Computed values

Within GGA-PBEsol, the band of the symmetric Ge-Si stretch of SiH2 bonded to two Ge (one mode per cell) at the reacting site after the step SiH2(g) → SiH2* (at neighbouring atoms of two dimers in one row (bare Ge and bare Ge)) on clean Si(001)-2×1 (2.4 nm² cell) (remark: not checked against measurements; the product may have lower forms; less sure, as it couples to atoms that were held) is found to have an infrared intensity (per cell, field normal to the surface) of 0.2 km/mol.
The band of the O-H stretch of OH bonded to Si (one mode per cell) at the reacting site after the step O-H* + (O)2HfCl2* → (O)3HfCl* + HCl (earlier: HfCl4 binds at O-H and loses Cl as HCl, then the grafted group loses Cl as HCl to another O-H) on amorphous SiO2 with 4.1 OH per nm² (1.5 nm² cell) was studied in rev-vdW-DF2 (remark: not checked against measurements; one small patch, and a learned potential made the glass; the product may have lower forms), where its infrared intensity (per cell, field normal to the surface) equals 38 km/mol.